DFT results

With r2SCAN, we obtain for PbTe<sub>2</sub> in I4/mcm a volume of 33.8 Å³ per atom. Calculations on TiRuCoAl in F-43m with PBEsol yield a volume of 12.8 Å³ per atom. With PBEsol, we obtain for CrIr in Cmmm a volume of 12.7 Å³ per atom. Calculations on Ti<sub>2</sub>CPb in C2/m with r2SCAN yield a volume of 15.7 Å³ per atom. Calculations on ordered Sc<sub>0.25</sub>In<sub>0.5</sub>Al<sub>0.25</sub>N in I-4 with r2SCAN yield a volume of 13.8 Å³ per atom. Calculations on ordered Zr<sub>2</sub>Ta<sub>0.5</sub>Nb<sub>0.5</sub>Si<sub>2</sub> in P4/m with r2SCAN yield a volume of 17.7 Å³ per atom. Calculations on ordered Sn<sub>0.5</sub>Ge<sub>0.5</sub>Se<sub>0.25</sub>Te<sub>0.75</sub> in P-1 with PBEsol yield a volume of 27.1 Å³ per atom. Calculations on MnHfF6 in R-3 with CHGNet 0.3.0 (machine-learned potential) yield a volume of 17.1 Å³ per atom. With GFN1-xTB (tight binding), we obtain for Sn<sub>3</sub>Si<sub>2</sub>CGe<sub>4</sub> in C2 a volume of 22.2 Å³ per atom. Calculations on Ca<sub>2</sub>RuH<sub>6</sub> in Fm-3m with rMS-RPBEl yield a volume of 10.8 Å³ per atom. With PET-MAD-S 1.6 (machine-learned potential), we obtain for AuAsTe in C2/m a volume of 24.5 Å³ per atom. Calculations on RbCaVI<sub>6</sub> in P312 with PBEsol yield a volume of 43.8 Å³ per atom. With PBEsol, we obtain for IrIn<sub>2</sub>O<sub>6</sub> in Pnnm a volume of 13.2 Å³ per atom. With HSE06, we obtain for Hf<sub>3</sub>Ni<sub>2</sub>Ge<sub>4</sub> in C2/m a volume of 16.1 Å³ per atom. Calculations on La3YSn4 in Cm with r2SCAN+SOC yield a volume of 31.1 Å³ per atom. Calculations on K4Si2AsP3 in Cm with r2SCAN yield a volume of 27.8 Å³ per atom.